Computed values

Task: estimate the DFT (PBE) result for Mo3NbTi2 (No. 65) ((001)-plane biaxial strain: +2.4%).
Answer: density of states within about 0.2 eV of the Fermi level 0.996 states/eV per atom

Task: estimate the HSEsol result for a 2D sheet of HfO2.
Answer: theoretical band gap 6.5 eV

Q: What does DFT (PBEsol) give for Br2CuLi (No. 31)?
A: The static dielectric constant is 6.

Task: estimate the PET-OMat-S+D3(BJ) (machine-learned potential) result for Ga3AlP2As2 (Cm) (-0.75% uniaxial strain along [001]).
Answer: energy relative to the unstrained cell 0.407 meV/atom and uniaxial stress, positive in tension -0.833 GPa

Q: What does PBE+U give for Sr2Ca2Mn3F14 (P-62m)?
A: The largest spin moment on one atom is 4.670 μB.

Q: What does DFT (LDA) give for CsKSe (F-43m)?
A: The formation energy is -1.1 eV per atom.

Task: estimate the DFT (PBEsol) result for GeSi (No. 156).
Answer: formation energy 0.0 eV per atom

Q: What does HSE06@PBE give for wurtzite ZnS (P63mc)?
A: The theoretical smallest direct gap is 3.474 eV.
In the lab, it shows a band gap of 3.91 eV (2H, 2 K, gap at Gamma).

Q: What does DFT (PBE) give for Ag5In3Sn4 (No. 25)?
A: The density of states within about 0.4 eV of the Fermi level is 0.389 states/eV per atom.

Q: What does PBE+D3(BJ) give for GeMoAs2F4 (Amm2)?
A: The hole mass (harmonic mean over directions) is 1.717 m_e.

Q: What does vdW-DF-C09 give for GeH2 (No. 96) (shear strain of +1.12% between the [100] and [001] directions)?
A: The theoretical band gap is 1.0 eV.

Task: estimate the PBE+D3(BJ) result for AlP (No. 166).
Answer: volume 21 Å³ per atom